First-principles data

At the DFT (PBEsol) level, P3Sb (Pm, no. 6) shows an average distance from the P site to its 6 nearest neighbors of 2.755 Å.
According to DFT (PBE), Y4PO4Cl (P2/m, no. 10) has an average distance from the P site to its 6 nearest neighbors of 2.873 Å.